DFT results

trigonal V<sub>3</sub>NbAl<sub>2</sub>N<sub>2</sub> (P3m1), -3% biaxial strain in the (11-20) plane by r2SCAN meta-GGA → strain normal to the (11-20) plane 2.395 %
orthorhombic ZrV<sub>2</sub>S (Cmcm) by r2SCAN meta-GGA → density of states within about 0.2 eV of the Fermi level 0.530 states/eV per atom, shear modulus (Hill average) 106.5 GPa, Young's modulus (Hill average) 265.9 GPa, Poisson's ratio (Hill average) 0.249, longitudinal speed of sound in a polycrystal 7.087 km/s, transverse speed of sound in a polycrystal 4.099 km/s
orthorhombic NOCl (Pnma), at 1 GPa by r2SCAN+D3(BJ) → volume 16.8 Å³/atom
CF5NS2 (P-1) by r2SCAN+D3(BJ) → energy of formation -1.08 eV/atom
trigonal HfZr<sub>3</sub>STe<sub>7</sub> (P3m1), at 4.5 GPa by r2SCAN+D3(BJ) → lattice constant a 3.823 Å, lattice constant c 25.08 Å, density 7.206 g/cm³, mean distance to the nearest neighbour 2.800 Å, shortest distance from S to its first shell of neighbours 2.548 Å, longest distance from S to its first shell of neighbours 2.548 Å
MnNi7 (R-3m) by r2SCAN meta-GGA (remark: doubtful) → energy of formation -0.04 eV/atom
CaCu6Si2 (P4/mmm) by r2SCAN meta-GGA → density of states within about 0.2 eV of the Fermi level 0.269 states/eV per atom
tetragonal TaMnAl<sub>2</sub> (P4/mmm) by HSE06 hybrid DFT (remark: doubtful: it relaxed to a cell whose proportions differ from the given one's by over 8%) → lowest optical phonon at the zone centre (negative if imaginary) 120.9 cm⁻¹
hexagonal Sr<sub>2</sub>NiAu (P6<sub>3</sub>/mmc) by vdW-DF2 → volume 34.6 Å³/atom
monoclinic In<sub>2</sub>S<sub>3</sub> (Cc), -1.5% uniaxial strain along [010] by r2SCAN meta-GGA → mean electron mass 0.24 m_e
monoclinic Zr<sub>2</sub>Sn<sub>3</sub>Se<sub>10</sub> (C2/m) by r2SCAN+D3(BJ) → lattice constant a 14.05 Å, lattice constant b 3.805 Å, lattice constant c 14.71 Å, density 5.617 g/cm³, mean distance to the nearest neighbour 2.679 Å, β of the conventional cell 92.46 °
monoclinic Ag<sub>3</sub>SbO<sub>4</sub> (C2/c), on the lattice of Ag3AsO4 by HSE06 hybrid DFT → theoretical smallest direct gap 1.046 eV
rhombohedral CaIn<sub>2</sub>CdCl<sub>6</sub> (R3) by DFT-LDA → volume 26.3 Å³/atom
trigonal CoRu (P-3m1) by PET-OMat-S (machine-learned potential) → energy of formation 0.31 eV/atom
tetragonal LiO<sub>2</sub>F (P4<sub>2</sub>/ncm) by HSE06+D3(BJ) → theoretical smallest direct gap 3.711 eV
Sc4ZnC2Pb (P-6m2) by DFT (PBEsol) → volume 17.6 Å³/atom